formula  space group  functional  result
Pt4Cu3Ge  #139  DFT (r2SCAN)  B0 213 GPa
Sc4Ga4O11  #1  DFT (r2SCAN)  lattice thermal conductivity along the a axis at 300 K from the Boltzmann transport equation with r2SCAN 2.82 W/mK; b-axis lattice thermal conductivity at 300 K from the Boltzmann transport equation with r2SCAN 2.99 W/mK; κph ∥ c (300 K, BTE, r2SCAN) 2.72 W/mK; cutoff MFP giving half of the total lattice thermal conductivity at 300 K by the BTE with the r2SCAN meta-GGA 17.3 nm; lattice contribution to the thermal conductivity at 300 K (directional average, single isotope per element, r2SCAN + BTE) 2.85 W/mK; r2SCAN BTE 4ph share of heat-carrying phonon scattering at T = 300 K 10.5 %
BaY2Te4  #62  r²SCAN+rVV10 with the gap of HSE06, with independent particles  largest principal static electronic refractive index n(0) 2.75; oscillator energy in the single-oscillator model of refractive index dispersion 4.3 eV
Sc3GaO6  #36  Boltzmann equation in r²SCAN  fractional contribution of intermode tunnelling to κph at T = 300 K from the phonon Boltzmann equation in r2SCAN 15.32 %; anisotropy factor κ_lat(max)/κ_lat(min) at T = 300 K from the BTE with the r2SCAN meta-GGA 1.71; lattice thermal conductivity along the least conductive direction at 300 K (r2SCAN) 3.27 W/mK; ⟨Γ/ω⟩ (phonon BTE, r2SCAN, 300 K) 2.36 %; lattice thermal conductivity (κxx + κyy + κzz)/3 at 300 K (r2SCAN, BTE) 4.47 W/mK